DFT results

We ran N12 on InZnPSe (space group R3m) and found that its me* is 0.09 m₀.